Calculated properties

formula & system & theory & remark & thermochemical threshold energy at 0 K [eV] \\
\hline
gas-phase dissociative electron attachment e⁻ + Sb(OH)(OiPr)2 → Sb(OiPr)2⁻ + OH & - & B2GP-PLYP-D3(BJ)//ωB97X-D3(BJ) & not checked against measurements & 2.61 \\
the gas-phase ion-pair formation e⁻ + GeH2(NMe2)2 → GeH2(NMe2)⁻ + NMe2⁺ (rearranged) + e⁻ & - & r2SCAN-D4//ωB97X-D3(BJ) & not checked against measurements & 7.21 \\
reaction TaCl$_4$(NiPr$_2$)(g) + e⁻ → TaCl$_3$(NiPr$_2$)⁺(g) + Cl(g) + 2e⁻ & - & ωB97M-V//ωB97X-D3(BJ) & not checked against measurements & 9.87 \\
gas-phase dissociative electron attachment e⁻ + SeCl(NEt2) → Se(NEt2)⁻ + Cl & - & r2SCAN-D4//ωB97X-D3(BJ) & not checked against measurements & 1.17 \\
the gas-phase dissociative electron attachment e⁻ + Si(OMe)3(dmp) → Si(OMe)2(dmp) + OCH3⁻ & dmp: 3-dimethylaminopropyl & PBE0-D3(BJ)//ωB97X-D3(BJ) & not checked against measurements & 3.40 \\
gas-phase dissociative electron attachment e⁻ + Ni(CO)2(NCMe) → Ni(CO)(NCMe)⁻ (rearranged) + CO & NCMe: acetonitrile & r2SCAN-D4//ωB97X-D3(BJ) & not checked against measurements; the double hybrid and the other functionals disagree & 0.86 \\
the gas-phase ion-pair formation e⁻ + Mn(CF3)(CO)5 → Mn(CF3)(CO)4⁻ + CO⁺ + e⁻ & - & B2GP-PLYP-D3(BJ)//ωB97X-D3(BJ) & not checked against measurements & 12.75 \\
gas-phase ion-pair formation e⁻ + ScEt2(NH2) → ScEt(NH2)⁺ (rearranged) + C2H5⁻ + e⁻ & - & CCSD(T)//ωB97X-D3(BJ) & not checked against measurements & 8.74 \\
gas-phase dissociative electron capture by Sb(tBu)Cl$_2$ to SbCl$_2$ + the tert-butyl carbanion & - & CCSD(T)//ωB97X-D3(BJ) & not checked against measurements & 2.33 \\
Co(O$_2$CH)⁺ + O$_2$CH⁻ channel in the electron-impact ion-pair dissociation of gas-phase Co(O$_2$CH)$_2$ & - & CCSD(T)//ωB97X-D3(BJ) & not checked against measurements & 9.17 \\
the gas-phase dissociative electron attachment e⁻ + YH(NEtMe)2 → Y(NEtMe)2⁻ + H & - & B2GP-PLYP-D3(BJ)//ωB97X-D3(BJ) & not checked against measurements & 2.30 \\
gas-phase ion-pair formation e⁻ + ZrCl(NMe2) → ZrCl⁻ + NMe2⁺ (rearranged) + e⁻ & - & B2GP-PLYP-D3(BJ)//ωB97X-D3(BJ) & not checked against measurements; a ground state's spin is unsure; spin-contaminated & 8.84 \\
gas-phase dipolar dissociation e⁻ + AlCl₃(py) → AlCl₂(py)⁺ + Cl⁻ + e⁻ & py: pyridine & CCSD(T)//ωB97X-D3(BJ) & not checked against measurements & 7.33 \\
gas-phase dissociative ionization e⁻ + GeCl2(NMe2) → GeCl2 + NMe2⁺ (rearranged) + 2 e⁻ & - & CCSD(T)//ωB97X-D3(BJ) & not checked against measurements & 7.03 \\
the gas-phase dissociative ionization e⁻ + NiMe2(tmeda) → NiMe2⁺ + tmeda + 2 e⁻ & tmeda: tetramethylethylenediamine & r2SCAN-D4//ωB97X-D3(BJ) & not checked against measurements & 9.58 \\
the gas-phase dissociative electron attachment e⁻ + IrCp(CO)(NCMe) → IrCp(NCMe)⁻ + CO & NCMe: acetonitrile & ωB97M-V//ωB97X-D3(BJ) & not checked against measurements; far from the other functionals & 0.96 \\
gas-phase dissociative ionization e⁻ + ScCl2(NHtBu) → ScCl2⁺ + NHtBu + 2 e⁻ & - & PBE0-D3(BJ)//ωB97X-D3(BJ) & not checked against measurements & 11.18 \\
gas-phase electron-impact dissociative ionization e + Cr(CO)$_5$(PF$_3$) → Cr(CO)$_4$(PF$_3$)⁺ + CO + 2e & - & r2SCAN-D4//ωB97X-D3(BJ) & not checked against measurements; the double hybrid and the other functionals disagree; a ground state's spin is unsure & 10.31 \\
gas-phase electron-impact dissociative ionization e + BCl$_2$(NiPr$_2$) → BCl$_2$⁺ + NiPr$_2$ + 2e & - & PBE0-D3(BJ)//ωB97X-D3(BJ) & not checked against measurements & 12.48 \\
gas-phase ion-pair formation e⁻ + Ru(CO)(tBu-dad) → Ru(CO)⁺ + tBu-dad⁻ + e⁻ & tBu-dad: 1,4-di-tert-butyl-1,4-diazabutadiene & ωB97M-V//ωB97X-D3(BJ) & not checked against measurements; far from the other functionals; a ground state's spin is unsure & 9.67 \\
gas-phase ion-pair formation e⁻ + AlMe2(CH2tBu) → AlMe(CH2tBu)⁺ + CH3⁻ + e⁻ & - & CCSD(T)//ωB97X-D3(BJ) & not checked against measurements & 9.26 \\
gas-phase ion-pair formation e⁻ + CuCl(PMe3) → Cu(PMe3)⁺ + Cl⁻ + e⁻ & - & CCSD(T)//ωB97X-D3(BJ) & not checked against measurements & 6.85 \\
gas-phase dissociative electron attachment e⁻ + Nb(iPr)Cl4 → Nb(iPr)Cl3 + Cl⁻ & - & r2SCAN-D4//ωB97X-D3(BJ) & not checked against measurements & -0.22 \\
gas-phase dissociative electron attachment e⁻ + Hf(SiH3)(NMe2)3 → Hf(SiH3)(NMe2)2⁻ + NMe2 & - & r2SCAN-D4//ωB97X-D3(BJ) & not checked against measurements; a ground state's spin is unsure & 3.72 \\
gas-phase dissociative electron attachment e⁻ + Al(allyl)3 → Al(allyl)2 + allyl⁻ & - & CCSD(T)//ωB97X-D3(BJ) & not checked against measurements & 2.31 \\
gas-phase ion-pair formation e⁻ + SbH2(NHtBu) → SbH2⁻ + NHtBu⁺ (rearranged) + e⁻ & - & ωB97M-V//ωB97X-D3(BJ) & not checked against measurements & 5.91 \\
the gas-phase dissociative ionization e⁻ + NbF4(NHMe) → NbF4 + NHMe⁺ (rearranged) + 2 e⁻ & - & CCSD(T)//ωB97X-D3(BJ) & not checked against measurements & 9.38 \\
gas-phase dissociative electron attachment e⁻ + GeCl3(NMe2) → GeCl2(NMe2)⁻ + Cl & - & CCSD(T)//ωB97X-D3(BJ) & not checked against measurements & 0.77 \\
gas-phase dissociative electron attachment e⁻ + NiCp(OH) → Ni(OH)⁻ + Cp & - & CCSD(T)//ωB97X-D3(BJ) & not checked against measurements; a ground state's spin is unsure & 2.84 \\
gas-phase dissociative ionization e⁻ + P(NEtMe)2(OH) → P(NEtMe)2 + OH⁺ + 2 e⁻ & - & PBE0-D3(BJ)//ωB97X-D3(BJ) & not checked against measurements & 16.95 \\
gas-phase ion-pair formation e⁻ + NbCl4(OiPr) → NbCl4⁻ + OiPr⁺ (rearranged) + e⁻ & - & B2GP-PLYP-D3(BJ)//ωB97X-D3(BJ) & not checked against measurements & 6.76 \\
gas-phase dissociative electron attachment e⁻ + YH(NMe2)2 → YH(NMe2) + NMe2⁻ & - & r2SCAN-D4//ωB97X-D3(BJ) & not checked against measurements & 3.08 \\